Q: What does LDA+U give for BaSrZrTiO6 in No. 25 (remark: doubtful: it includes the strain energy of another functional's geometry)?
A: The enthalpy of mixing ΔH_mix from the P4mm end members Ba2ZrTiO6 and Sr2ZrTiO6 is 2.578 meV/atom.